Formula  Symmetry  Theory  r2SCAN electronic dielectric constant  experiment
AlCdCuTe3  C222_1, no. 20  r2SCAN  8.31  -
InY3Se6  Cmc2_1, no. 36  r2SCAN  7.12  -
defect chalcopyrite CdAl2Se4  I-4  r2SCAN  5.52  -
La3InO6  Cmc21  r2SCAN  4.21  -
Al2ZnGeN4  I-42m, no. 121  r2SCAN  4.86  -
Mg6Ge2Si  Immm, no. 71  r2SCAN  12.95  -
AgIn3P2Te2  P-4m2  r2SCAN  10.55  -
ScAgSeS  P3m1, no. 156  r2SCAN  7.94  -
Ba2La2Se5  Cmcm  r2SCAN  5.61  -
Zn4B6O13  I-43m, no. 217  r2SCAN  3.11  -
Ga4GeSb2Te  I-4, no. 82  r2SCAN  14.82  -
clinosafflorite (cobalt diarsenide)  -  r2SCAN  27.39  -
GaCa3As3  Pnma, no. 62  r2SCAN  9.45  -
Ga2SnTe  I-42d  r2SCAN  16.24  -
BaSc2Se4  Fd-3m  r2SCAN  6.10  -
SnSi2O6  C2/c, no. 15  r2SCAN  2.90  -
CdMg2O3  P-3m1, no. 164  r2SCAN  3.76  -
HgMg2SeS2  Cmc2_1, no. 36  r2SCAN  5.09  -
pyrochlore lutetium stannate  -  r2SCAN  4.06  -
sphalerite (zinc monosulfide)  -  r2SCAN  5.43  electronic permittivity 5.35 (zincblende)
Zr2Sc2O7  Fd-3m, no. 227  r2SCAN  4.97  -
ULu6O12  R-3, no. 148  r2SCAN  4.32  -
tungstenite (tungsten(IV) sulfide)  P6_3/mmc, no. 194  r2SCAN  10.66  WS2 (3R, R3m): electronic permittivity 6.8 (along c, 77 K, derived from reflectance at 0.83 um, liquid-nitrogen temperature)
TiLaSbO6  P312, no. 149  r2SCAN  4.24  -